DFT results

compound, space group, theory, result
Ir15Al4, "P4/mmm, #123", DFT-PBEsol, DOS within ~0.4 eV of EF 0.950 states/eV per atom
In3GaS4, "I-42m, #121", PET-OMat-S (machine-learned potential), atomic volume 25.3 A^3/atom